* hP16-tungsten triboride (#194): DFT-LDA density of states within about 0.4 eV of the Fermi energy 0.090 states/eV per atom
* cubic MgScNiCu (#216): MGGAC density of states within about 0.4 eV of the Fermi energy 0.630 states/eV per atom
* CaYO4 (Cm), P substituting for O (site 2 of 4), 25% P: HSE12s density of states within about 0.4 eV of the Fermi energy 0.115 states/eV per atom
* monoclinic ordered Hf2.5Ti1.5Mo3 (#6): DFT (PBEsol) density of states within about 0.4 eV of the Fermi energy 1.322 states/eV per atom, mixing enthalpy with respect to R-3m Ti4Mo3 and R-3m Hf4Mo3 11.00 meV/atom
* cubic Ag7Al (#225), thallium substituting for aluminum, 1 out of 4: MS-PBEl (remark: doubtful) density of states within about 0.4 eV of the Fermi energy 0.249 states/eV per atom
* CoSn2 (I4/mcm), Ni substituting for Co, 1 in 8: HSEsol density of states within about 0.4 eV of the Fermi energy 0.321 states/eV per atom
* orthorhombic Pt3Ni2CuAl6 (#65), neutral vacant aluminum site (next to 6 Al, 4 Ni and 4 Pt), 24 atoms/cell: DFT (PBEsol) density of states within about 0.4 eV of the Fermi energy 0.380 states/eV per atom
* HfZr7N8 (P-6m2), C substituting for N (site 2 of 4), 12.5% C: AM05 density of states within about 0.4 eV of the Fermi energy 0.265 states/eV per atom
* rhombohedral Cu7In6 (#166), mercury substituting for indium (16-fold site), 1 out of 24: r²SCAN+SOC density of states within about 0.4 eV of the Fermi energy 0.326 states/eV per atom
* orthorhombic La5Si2Te (#69), neutral vacant lanthanum site (site 2 of 3), 32 atoms/cell: PBEsol+D3(BJ) density of states within about 0.4 eV of the Fermi energy 1.044 states/eV per atom
* Ti8Sn (I4/mmm), neutral Sn-on-Ti antisite (next to 1 Sn and 11 Ti), 27-atom cell: HSE06 hybrid DFT density of states within about 0.4 eV of the Fermi energy 0.763 states/eV per atom
* cubic YCu3O4 (#223), fluorine substituting for oxygen, 1 out of 16: AM05 density of states within about 0.4 eV of the Fermi energy 0.394 states/eV per atom
* cubic Sr2MoAlO6 (#225), neutral vacant aluminum site, 40 atoms/cell: DFT (PBEsol) density of states within about 0.4 eV of the Fermi energy 0.171 states/eV per atom, spin polarization ratio near the Fermi energy 9.79 %, total magnetization of the cell 0.393 μ_B, largest single-site spin moment (m_max) 0.096 μ_B
* tetragonal Sc4AuZn3 (#123): DFT (PBEsol) density of states within about 0.4 eV of the Fermi energy 0.802 states/eV per atom
* PtPdSn4 (P4/mmm), Au substituting for Pt, 1 in 4: HSEsol density of states within about 0.4 eV of the Fermi energy 0.310 states/eV per atom
* AlB2-type zirconium boride (#191), aluminum substituting for zirconium, 1 out of 8: v2-sregTM density of states within about 0.4 eV of the Fermi energy 0.101 states/eV per atom